DFT results

According to DFT-PBEsol, the (11-20) I6MnSbTl surface [P312] (d_slab = 11.3 Å) has a largest on-site spin moment of 4.394 μB.

According to SCAN+rVV10, Al_{Mo} (site 3 of 3) in a sheet of Mo3S2Se8W2 (on 1 of 6 sublattice sites) has a largest on-site spin moment of 0.843 μB.

According to SOGGA, the (100) NpOSe surface [P4/nmm] (d_slab = 5.7 Å) has a largest on-site spin moment of 3.345 μB.

At the DFT-PBEsol level, the (10-10) face of cesium strontium manganese bromide (Cs2SrMnBr6) [P-3m1] (d_slab = 13.3 Å) shows a largest on-site spin moment of 4.470 μB.

At the hybrid DFT (HSE06) level, a film, in (010) orientation, of Fe2O7P2 (film thickness ~12 Å) shows a largest on-site spin moment of 3.590 μB.

At the hybrid DFT (HSE06) level, the (010) surface of Na2CrF4 [P21/c] (14.0 Å film) shows a largest on-site spin moment of 3.307 μB.

At the DFT (LDA) level, Mn2Na3O6Sb [C2/m] shows a largest on-site spin moment of 4.715 μB.

At the TASK level, H_{i}^0 in sodium strontium lanthanum fluoride (NaSrLaF6) [P3] (27 atoms per supercell) (remark: doubtful: differences from other cells or methods may come from unequal k-meshes, smearings or other settings) shows a largest on-site spin moment of 0.421 μB.

At the TASK level, Cl2Mn2S [C2/m] shows a largest on-site spin moment of 4.557 μB.

According to PBEsol0, V_{Bi}^0 (8-fold site) in barium bismuth oxide (Ba4Bi2O) [P2_1/m] (28 atoms per supercell) (remark: doubtful: the result may have an error that comes from the set-up or the analysis) has a largest on-site spin moment of 0.022 μB.

According to DFT-PBEsol, the (11-20) face of lithium uranium oxide (LiUO3) [R3c] (d_slab = 5.4 Å) has a largest on-site spin moment of 0.765 μB.

At the DFT (r2SCAN) level, the (11-20) surface of BaFeTeO6 [P312] (7.6 Å film) (remark: doubtful) shows a largest on-site spin moment of 3.976 μB.